{"compound": "trigonal Co7Rh2Ru3", "space_group": "P3m1, #156", "system": "platinum substituting for rhodium (site 2 of 2), Pt doping level: 12.5%", "method": "r²SCAN", "average DOS within approximately ±0.4 eV of the Fermi level [states/eV per atom]": 0.953, "spin polarization ratio near the Fermi energy [%]": -28.44, "M_tot per cell [μB]": 57.79, "largest atomic spin magnetic moment [μB]": 2.053}
{"compound": "tetragonal CoFeN2", "space_group": "P-4m2, #115", "method": "r²SCAN", "V/N [Å³/atom]": 9.3}
{"compound": "rhombohedral CuS2Sc5Se6", "space_group": "R3m, #160", "method": "HSE", "V/N [Å³/atom]": 23.6}
{"compound": "tetragonal Al3As2P", "space_group": "I-4m2, #119", "system": "neutral aluminum monovacancy (next to 4 As), 30-atom supercell", "method": "r²SCAN", "absorption edge at α = 10 μm⁻¹ [eV]": 0.922, "optical reflectance for 589 nm light [%]": 20.24, "589 nm refractive index": 2.608, "absorption index k at 589 nm": 0.248, "193 nm refractive index": 1.525, "absorption index k at 193 nm": 2.749}
{"compound": "tetragonal La2NiY(110) surface", "space_group": "P4mm, #99", "system": "slab thickness = 4.9 Å", "method": "r²SCAN", "surface energy σ [J m⁻²]": 0.71}
{"compound": "trigonal S5TeTi3", "space_group": "P3m1, #156", "system": "phosphorus substituting for tellurium, substituted fraction x = 1/4", "method": "r²SCAN+D3(BJ)", "substitution energy E_sub [eV]": 0.71}
{"compound": "CoPt8", "space_group": "I4/mmm", "system": "(100) surface, 8.2 Å film", "method": "vdW-DF2", "net spin moment [μ_B/atom]": 0.42}
{"compound": "tetragonal Ba2NRuZn", "space_group": "P4/mmm, #123", "system": "fluorine substituting for nitrogen, substituted fraction x = 1/6", "method": "HISS", "average DOS within approximately ±0.4 eV of the Fermi level [states/eV per atom]": 0.439}
{"compound": "monoclinic ordered Ga0.6Al0.4P0.4As0.6", "space_group": "Cm, #8", "system": "neutral aluminum on the arsenic site (next to 3 Al and 1 Ga), 30-atom supercell", "method": "HSE", "remark": "doubtful: the moment doesn't fit the electron count, so bands are partly filled on this k-mesh", "computed width of the largest electronic gap close to EF [eV]": 0.697, "computed energy of the lowest unoccupied state relative to the highest occupied state [eV]": 0.000, "M_tot per cell [μB]": 1.5, "largest atomic spin magnetic moment [μB]": 0.219}
{"compound": "trigonal C2HfIn2V3(11-20) surface", "space_group": "P3m1, #156", "system": "slab thickness = 4.6 Å", "method": "r²SCAN", "work function [eV]": 3.88}
{"compound": "tetragonal IrO4Ru(110) surface", "space_group": "I41md, #109", "system": "slab thickness = 11.2 Å", "method": "GGA-PBEsol", "average DOS within approximately ±0.2 eV of the Fermi level [states/eV per atom]": 0.652}
{"compound": "monoclinic NbPd(100) surface", "space_group": "C2/m, #12", "system": "slab thickness = 9.1 Å", "method": "r²SCAN+SOC", "surface energy σ [J m⁻²]": 1.96}
{"compound": "Y3CBi", "space_group": "P4/mbm", "system": "(100) surface, 10.3 Å film", "method": "vdW-DF-C09", "average DOS within approximately ±0.2 eV of the Fermi level [states/eV per atom]": 0.854}
{"compound": "tetragonal AuLa5", "space_group": "P4/mmm, #123", "method": "r²SCAN", "average DOS within approximately ±0.4 eV of the Fermi level [states/eV per atom]": 1.347}
{"compound": "tetragonal AlCu2Se4Zn", "space_group": "I-42m, #121", "system": "germanium substituting for aluminum, substituted fraction x = 1/4", "method": "HSE", "substitution energy E_sub [eV]": 1.06}
{"compound": "tetragonal Ca4In2O(001) surface", "space_group": "I41/amd, #141", "system": "slab thickness = 13.7 Å", "method": "HSE", "work function [eV]": 3.16}